Calculated properties

low-density a-InGaZnO4 model with ρ = 5.53 g·cm⁻³, Ga atom (bonded to 4 O; 2.00 Å from the defect) at an O vacancy (charge +2; the missing O was bonded to 1 In, 1 Ga and 1 Zn; nearest metals Ga at 2.0 Å, Zn at 2.1 Å, In at 2.3 Å, Ga at 2.6 Å and Ga at 3.3 Å); DFT-r2SCAN (remark: not checked against measurements; a learned potential made the glass; includes a lasting rearrangement of the glass; without the cell's charged background, about 0.2 eV higher per unit of positive charge; with the core hole its sign may differ); Ga 1s binding energy shift in the initial-state approximation, relative to the Ga mean in the pristine film 0.57 eV; ΔEB(Ga 1s, initial state) with respect to the same site in the defect-free cell 0.25 eV